Computed values

| compound | space group | theory | remark | result |
|---|---|---|---|---|
| Rh2InAs | P2_1 | r²SCAN+rVV10 | - | mass density 10.22 g/cm^3; E_hull (compound itself excluded from the hull) 106 meV atom⁻¹; cohesion energy 4.77 eV/atom; electronic density of states at the Fermi level N(EF) 0.17 per eV per atom |
| TiV3Zn2C2 | P3m1 | r²SCAN | - | ρ(300 K) for 8 nm × 8 nm wire (r2SCAN, SOC-corrected where applicable) 84.0 uOhm cm; electron transport relaxation time τtr at room temperature (Drude model, r2SCAN, incl. any SOC correction) 9.4 fs; electrical resistivity due to phonon scattering at 77 K in the Ziman approximation, using r2SCAN with any correction for spin-orbit interaction 13.12 uOhm cm; plasma energy ħω_p calculated with r2SCAN, including any SOC shift 2.48 eV; phonon-limited (1/ρ)(dρ/dT) at room temperature 0.376 % per K; resistivity along the most resistive direction divided by that along the least resistive (r²SCAN, any spin-orbit correction included) 2.17 |
| Dy3CrO6 | R-3 | harmonic phonons (r²SCAN+U, with PBEsol+U's Born charges) | - | softest zone-centre optic mode frequency (r²SCAN+U, negative when imaginary) 93 1/cm; ω_max(Γ) (r2SCAN+U, no LO-TO splitting) 638 1/cm; lowest phonon frequency at cell-doubling wave vectors (r2SCAN+U, negative if imaginary) 62 1/cm; r2SCAN+U most negative phonon frequency (0 if no imaginary modes) 0 1/cm; maximum phonon frequency (r2SCAN+U) 653 1/cm; ⟨ωph⟩ (r2SCAN+U) 332 1/cm |
| Ca2IrO3 | Immm | r²SCAN | the magnetic order is undecided | maximum magnetic moment on an individual atom 0.29 μB; magnetisation μ0M 0.08 T; modulus of the electron spin polarization P(EF) 23 %; lowest energy among non-FM spin configurations, referenced to FM 0.0 meV per magnetic atom |